[optB88-vdW//r2SCAN+rVV10] clean Mo(110) surface, full inhibitor layer of ethanethiol (bound by EtSH → C2H5S* + ½ H2), 5.9 molecules per nm² in a 1.54 nm² surface cell (remark: r2SCAN+rVV10 missed its lab check on layers' densities and losses): mean ΔEr per molecule = -2.40 eV, ΔE for re-adding the most weakly bound molecule to the layer = -2.00 eV
[ωB97M-V//r2SCAN+rVV10] NH2/NH-terminated amorphous Si3N4 (4.3 NH2/nm², 4.3 NH/nm²), full inhibitor layer of iodoethane (bound by EtI + H* → C2H5* + HI), 5.2 molecules per nm² in a 1.16 nm² surface cell (remark: r2SCAN+rVV10 missed its lab check on layers' densities and losses; one patch of a glass that a learned potential made; the full layer is unfavourable at 200 °C and 100 Pa; the slab has a lower form; this layer may not form): mean ΔEr per molecule = 0.15 eV, ΔE for re-adding the most weakly bound molecule to the layer = 0.30 eV
[HSE06-D3(BJ)//r2SCAN+rVV10] amorphous Al2O3 with 7.2 OH per nm², full inhibitor layer of CF3COOH (bound by CF3COOH + OH* → C2O2F3* + H2O), 1.11 nm² cell, 3.6 molecules per nm² (remark: r2SCAN+rVV10 missed its lab check on layers' densities and losses; one patch of a glass that a learned potential made; the slab has a lower form): mean ΔEr per molecule = -0.58 eV, ΔE for re-adding the most weakly bound molecule to the layer = -0.19 eV
[RPBE//r2SCAN+rVV10] clean W(110) surface, full inhibitor layer of hexamethyldisilazane (bound by SiMe3(NHSiMe3) → Si2C6H18N* + ½ H2), 2.0 molecules per nm² in a 1.48 nm² surface cell (remark: r2SCAN+rVV10 missed its lab check on layers' densities and losses; a molecule has in effect broken): mean ΔEr per molecule = 1.30 eV
[rev-vdW-DF2//r2SCAN+rVV10] amorphous SiO2 with a methylated surface, used as a model of SiOCH, having 2.8 Si-CH3 and 1.4 OH per square nanometer, full inhibitor layer of FC6H4NH2 (bound by FC6H4NH2 → C6H5NF* + H*, opening a bond of the surface), 3.4 molecules per nm² in a 1.45 nm² surface cell (remark: r2SCAN+rVV10 missed its lab check on layers' densities and losses; one patch of a glass that a learned potential made; the slab may have a lower form; this layer may not form): mean ΔEr per molecule = -0.47 eV, ΔE for re-adding the most weakly bound molecule to the layer = -0.29 eV
[r2SCAN+rVV10] bare TiN(100) slab, full inhibitor layer of methanesulfonic acid (bound by MeSO3H → CH3SO3* + ½ H2), 5.6 molecules per nm² in a 1.78 nm² surface cell (remark: this method missed its lab check on layers' densities and losses): mean ΔEr per molecule = -2.96 eV, ΔE for re-adding the most weakly bound molecule to the layer = -2.88 eV
[ωB97M-V//r2SCAN+rVV10] amorphous HfO2 with 6.7 OH/nm², full inhibitor layer of trimethoxy(phenyl)silane (bound by SiPh(OMe)3 + H* → SiC8H11O2* + CH4O), 2.5 molecules per nm² in a 1.19 nm² surface cell (remark: r2SCAN+rVV10 missed its lab check on layers' densities and losses; one patch of a glass that a learned potential made; sensitive to the site): mean ΔEr per molecule = -1.07 eV, ΔE for re-adding the most weakly bound molecule to the layer = -0.99 eV
[optB88-vdW//r2SCAN+rVV10] clean Cu(111) surface, full inhibitor layer of butylamine (bound by BuNH2 → C4H10N* + ½ H2), 6.1 molecules per nm² in a 1.48 nm² surface cell (remark: r2SCAN+rVV10 missed its lab check on layers' densities and losses; the full layer is unfavourable at 200 °C and 100 Pa): mean ΔEr per molecule = -0.30 eV, ΔE for re-adding the most weakly bound molecule to the layer = -0.59 eV